DFT results

When Mn3Ni (space group Pm-3m, No. 221) is calculated with DFT (r2SCAN) (remark: doubtful), the N(E) within ~0.2 eV of E_F is 1.225 states/eV per atom, the mean Fermi velocity ⟨v_F⟩ is 2.917 10⁵ m/s, the arithmetic mean of the Voigt and Reuss shear moduli is 151.8 GPa, the Hill-averaged Young's modulus is 388.4 GPa, the elastic stiffness coefficient c11 is 415.4 GPa and the elastic stiffness coefficient c12 is 233.1 GPa.
When MgHgO2 (space group Pmmn, No. 59) is calculated with PBEsol+D3(BJ) (remark: doubtful: it includes the strain energy of another functional's geometry), the ΔE_f is -1.51 eV per atom.